Q: What does DD-RSH-CAM give for Cl on O's site in K5Y2Si4O13F [P21/m] (site 2e at 0.72 0.25 0.49)?
A: The (1+/1−) thermodynamic transition level above the valence band edge is 6.58 eV and the (1+/1−) thermodynamic transition level below the conduction band edge is 2.05 eV.

Q: What does r2SCAN meta-GGA give for Si on Al's site in θ-Al2O3 [C2/m]?
A: The (1+/1−) thermodynamic transition level above the valence band edge is 5.37 eV.

Task: estimate the r2SCAN with HSE06 band edges result for Li on Sr's site in SrSnTeO6 [P312] (remark: further charges may be stable).
Answer: (0/1−) thermodynamic transition level above the valence band edge 1.43 eV and (0/1−) thermodynamic transition level below the conduction band edge 3.17 eV

Q: What does HSE06 hybrid DFT give for a Li substitutional on Zn in wurtzstannite Cu2ZnGeS4?
A: The (0/1−) thermodynamic transition level above the valence band edge is 0.09 eV and the (0/1−) thermodynamic transition level below the conduction band edge is 1.68 eV.